DFT results

crystal; symmetry; theory; remark; E_form [eV/atom]
orthorhombic La3YBiSb3; Amm2; PET-OMat-S (machine-learned potential); -; -1.17
Hf3WC4; C2/m; r²SCAN-L; doubtful: it includes the strain energy of another functional's geometry; -0.84